{"formula": "Mo", "sg": "Im-3m", "case": "unsupported nanowire of diameter 0.75 nm with its axis along [100], made, 9 atoms per repeat", "xc": "PBEsol on rescaled r2SCAN geometries", "remark": "not checked against measurements", "excess energy over the bulk crystal (0 K) [eV/atom]": 1.679, "excess energy per nominal surface area (0 K) [J/m²]": 3.29}